K2LiAlAs2 [Ibam] by r²SCAN+rVV10, quasi-harmonic to first order → mean linear thermal expansion at 300 K by r2SCAN 21.0 10⁻⁶/K, mean Grüneisen parameter at 300 K by r2SCAN 1.17, thermal pressure coefficient at 300 K by r2SCAN 1.83 MPa/K
spinel CrFeZnO₄ [Imma, #74] by r²SCAN, quasi-harmonic to first order → mean linear thermal expansion at 300 K by r2SCAN 5.4 10⁻⁶/K, mean linear thermal expansion from 300 to 1000 K by r2SCAN 6.9 10⁻⁶/K, mean Grüneisen parameter at 300 K by r2SCAN 1.01, thermal pressure coefficient at 300 K by r2SCAN 3.04 MPa/K
Zr₄GeSi₃ [P2₁/m, #11] by r²SCAN, quasi-harmonic to first order → mean linear thermal expansion at 300 K by r2SCAN 7.9 10⁻⁶/K, mean linear thermal expansion from 300 to 1000 K by r2SCAN 8.58 10⁻⁶/K, mean Grüneisen parameter at 300 K by r2SCAN 1.62, thermal pressure coefficient at 300 K by r2SCAN 3.35 MPa/K
WC-type VN [P-6m2] by r²SCAN, quasi-harmonic to first order → mean linear thermal expansion at 300 K by r2SCAN 4.8 10⁻⁶/K, mean linear thermal expansion from 300 to 1000 K by r2SCAN 6.51 10⁻⁶/K, mean Grüneisen parameter at 300 K by r2SCAN 1.54, thermal pressure coefficient at 300 K by r2SCAN 4.95 MPa/K; vs lab value: VN (Fm-3m): linear thermal expansion coefficient 8.1 10⁻⁶/K (293 to 1373 K, porosity 4.5%)